compound  symmetry  system  theory  remark  result  measured
InGa3P4  R3m  +3% biaxial strain in the (0001) plane  DFT-PBEsol  -  lowest ω_opt(Γ) (< 0 if imaginary) 52.29 1/cm  -
ordered Si0.5Sn0.5  R-3m, no. 166  -  DFT (r2SCAN)  -  polycrystalline transverse sound velocity 2.502 km s⁻¹; elastic-constant Debye temperature TD 276.5 K  -
CsSnBrI2 perovskite  P4/mmm  +1.5% biaxial strain in the (001) plane  LAK  -  theoretical Eg 0.6 eV  unstrained CsSnBrI2 (phase not stated): optical gap 1.37 eV (Tauc plot)
TiNbO4  Cmmm, no. 65  -  DFT-PBE  -  N(EF) 0.656 states/eV per atom  -
Cs2CuF6  Fm-3m, no. 225  biaxial ε∥ = -3%, (001) plane  PW91  -  max. atomic spin moment ms 0.433 μ_B; energy relative to the unstrained structure 0.719 meV/atom; average in-plane stress (tensile positive) -0.579 GPa  -
SnS  -  two-dimensional structure, isotropic in-plane strain of +1.5%  DFT-PBEsol  -  electron affinity (EA) 3.3 eV  -
Mn2FeNi  P4/mmm, no. 123  -  DFT-PBEsol  -  lattice constant a 2.834 Å; lattice constant c 5.595 Å; ρ_calc 8.294 g/cm³; nearest-neighbor distance averaged over all atoms 2.434 Å; minimum distance from Ni to its nearest neighbors 2.464 Å; distance from nickel to the furthest atom in its first coordination sphere 2.464 Å  -
WSSe  -  two-dimensional structure, uniaxial ΔL/L0 = +3% along the in-plane direction orthogonal to a shortest lattice vector  PBE0@PBE  -  theoretical Eg^dir 2.735 eV  -
Al4C2Ge  R3m, no. 160  under an applied pressure of 12 GPa  PET-OMat-S (machine-learned potential)  -  V/N 13 A^3/atom  -
Nb2V2AlB3  P63/mmc  -  DFT-PBE  -  V/N 13 A^3/atom  -
Mg8SnSiGe2  I4/mmm  -  PET-OMat-S (machine-learned potential)  without LO-TO splitting  highest phonon wavenumber at q = 0 (without LO–TO splitting) 306 1/cm  -
Ni4TiSiO8  F-43m, no. 216  -  mBJ  -  average electron effective mass 4.61 m_0  -